formula & space group & case & lab value & functional & result \\
\hline
Na2HgGe & Cmcm & element: Na & - & PET-OMAD, harmonic, on a structure that the potential relaxed and DFT didn't & frequency of the softest zone-centre optic mode with a machine-learning interatomic potential (negative when imaginary) 35 cm⁻¹; highest Γ-point phonon frequency without LO-TO splitting (machine-learning potential) 212 cm⁻¹; lowest phonon frequency at cell-doubling wavevectors from a machine-learning potential (negative if imaginary) 26 cm⁻¹; wavenumber of the largest imaginary mode from a machine-learned force field (written as negative, 0 if absent) 0 cm⁻¹; maximum phonon frequency (machine-learning potential) 214 cm⁻¹; MLIP-predicted mean phonon wavenumber 108 cm⁻¹ \\
LiBe2F5 & C2 & - & - & r2SCAN, of the electrons alone, at long wavelengths & optical anisotropy Δn 0.001; RI 1.350 \\
TaC2O4 & Fmmm & - & - & r2SCAN+rVV10 & density 4.19 g/cm³; energy relative to competing phases 294 meV per atom; crystal binding energy relative to isolated atoms 6.74 eV atom⁻¹ \\
Nb2O5 & Pbam & - & - & DD-r2SCANH with spin-orbit coupling & difference between the lowest direct and fundamental band gaps (E_dir − Eg) in DD-r2SCANH 0.02 eV \\
Rb2At6IBr & P1 & - & - & r2SCAN+rVV10 & magnetic moment 0.00 Bohr magnetons per atom \\
NiRhIr8 & P4/m & - & - & r2SCAN & computed bandgap 0.00 eV \\
ordered Ga0.5Al1.5O3 & R3 & temperature: 300 & - & PET-MAD, anharmonic (SCPH), on a structure that the potential relaxed and DFT didn't & minimum static SCPH frequency in the supercell at 300 K with a machine-learning interatomic potential 126 cm⁻¹; static ω of the softest cell-doubling phonon (T = 300 K, SCPH, ML potential) 160 cm⁻¹; lowest static optical phonon frequency at Γ, if that mode is polar (SCPH, ML potential, 300 K) 220 cm⁻¹; σ^A(300 K) from SCPH using an ML potential 0.19; F_vib(300 K, SCPH, MLIP) 72.3 meV per atom; minimum T with no imaginary phonon modes (SCPH + MLIP) 0.0 K \\
shandite-type Ni3Sn2S2 & - & - & density = 6.97 g/cm³ (rhombohedral, calculated from X-ray cell) & r2SCAN+rVV10 & density 7.08 g/cm³; energy relative to competing phases 3 meV per atom; crystal binding energy relative to isolated atoms 4.39 eV atom⁻¹; N(EF) 0.40 per eV per atom \\
3R-MoSe2 & R3m & - & - & derived from perturbation theory for the dielectric response (r2SCAN) & refractive index for light polarised along the slowest principal axis 4.01; mean Born effective charge Z* of molybdenum -1.33 e \\
Y2PbC & P63/mmc & - & - & r2SCAN+rVV10, for the best-conducting or the mean polarisation & lowest plasmon energy ħω_p (highest-conductivity or averaged polarization) 13.16 eV \\
LaInSn2 & P4/mmm & - & - & PBEsol with the coupling to phonons & electronic heat capacity coefficient γel 7.14 mJ/(mol K²) \\
Cs2NaAlCl6 & Fm-3m & - & - & r2SCAN+U & magnetic moment 0.00 Bohr magnetons per atom \\
ordered Hf0.5Ti0.5F4 & Amm2 & - & - & rev-vdW-DF2 & average volume per atom 12.8 Å³ per atom \\
IBrCl & C2/m & - & - & r2SCAN+rVV10 & E_f -0.10 eV atom⁻¹ \\
BiTiSbO6 & P-31c & - & - & HSE06 & magnetic moment 0.00 Bohr magnetons per atom \\
NaRaF3 & R-3c & - & - & r2SCAN & ε∞ 2.38 \\
Ca3AsCl3 & Pm-3m & - & - & r2SCAN with independent particles and HSE06's gap, at 589 nm & birefringence at 589 nm (if below the direct band gap) 0.000; refractive index at 589 nm (for photon energies below the direct gap) 2.16 \\
MgTiRh2 & Fm-3m & - & - & PBEsol with the coupling to phonons & electronic heat capacity coefficient γel 1.51 mJ/(mol K²) \\
LiPd4InSi & P4/mmm & - & - & r2SCAN & shear modulus μ 49.7 GPa; E 133 GPa \\
cubic CsSnBr3 & - & temperature: 300 & - & PET-OMAD, anharmonic (SCPH) (on a structure that the potential relaxed and DFT didn't) & minimum static SCPH frequency in the supercell at 300 K with a machine-learning interatomic potential -9 cm⁻¹; static ω of the softest cell-doubling phonon (T = 300 K, SCPH, ML potential) -9 cm⁻¹; lowest static optical phonon frequency at Γ, if that mode is polar (SCPH, ML potential, 300 K) 29 cm⁻¹; σ^A(300 K) from SCPH using an ML potential 0.52; minimum T with no imaginary phonon modes (SCPH + MLIP) 400 K \\
LiTcO3 & Pm-3m & - & - & r2SCAN & average volume per atom 11.1 Å³ per atom \\
beta-NaFeO2-type MgSiN2 & - & - & density = 3.12 g/cm³ (X-ray density, X-ray powder diffraction) & r2SCAN+rVV10 & density 3.16 g/cm³; energy relative to competing phases -215 meV per atom; crystal binding energy relative to isolated atoms 5.48 eV atom⁻¹ \\
YSn3Te4 & Pm-3m & - & - & r2SCAN & lowest principal plasma energy 3.99 eV; α_sol (flat surface) 41 %; plasmonic quality factor −ε1/ε2 at 532 nm 0.75; reflectance (532 nm) 70 %; visible light transmittance of a film 10 nm thick 15 % \\
Li2SnO2 & P21/m & - & - & optB86b-vdW & density 3.97 g/cm³; energy relative to competing phases 136 meV per atom \\
ThAg2 & I4/mmm & - & - & PBEsol & density 11.30 g/cm³; N(EF) 0.70 per eV per atom \\
ScMo3C4 & Pm-3m & - & - & PBE & E_f -0.10 eV atom⁻¹ \\
Cs2MnSnCl6 & P4/mmm & - & - & r2SCAN+rVV10 & magnetic moment 0.00 Bohr magnetons per atom \\
CsRb(OCN)2 & Pma2 & - & - & HSE06 & computed bandgap 6.10 eV \\
Ti(SeO3)2 & P-3 & - & - & r2SCAN+rVV10 & wavenumber of the softest optical phonon 85 cm⁻¹; highest optical phonon frequency for q → 0 including the nonanalytic term 924 cm⁻¹; total width of the hyperbolic bands 389 cm⁻¹; lowest IR-active phonon frequency 174 cm⁻¹ \\
NaBa2O & Cmme & wavelength: 633, thickness: 10 & - & r2SCAN+rVV10 & lowest principal plasma energy 2.11 eV; intermediate-to-maximum principal plasma frequency ratio 0.90; transparency bandwidth above the lowest plasmon energy 0.76 eV; reflectance (633 nm) 60 %; plasmonic quality factor −ε1/ε2 at 633 nm 1.37; L* colour parameter 74 \\
Hf2N2Se & P63/mmc & temperature: 300 & - & Boltzmann equation in PET-MAD, on a structure that the potential relaxed and DFT didn't & direction-averaged lattice thermal conductivity at 300 K from the phonon BTE with a machine-learning interatomic potential 11.83 W/(m K); maximum directional lattice thermal conductivity κ_lat at T = 300 K (BTE with MLIP force constants) 14.71 W/(m K); smallest principal value of the MLIP-based BTE lattice thermal conductivity tensor at 300 K 6.06 W/(m K); ratio of maximum to minimum directional lattice thermal conductivity at 300 K from the Boltzmann transport equation with a machine learning interatomic potential 2.43; direction-averaged LTC in the isotopically pure limit at 300 K (MLP-based phonon BTE) 12.52 W/(m K); average phonon linewidth as a percentage of frequency at 300 K from a BTE calculation with a machine learning potential (MLP) 0.8 % \\
BaGe4 & I4/mmm & - & - & r2SCAN & density 5.76 g/cm³; energy relative to competing phases 146 meV per atom; crystal binding energy relative to isolated atoms 3.74 eV atom⁻¹; N(EF) 0.39 per eV per atom \\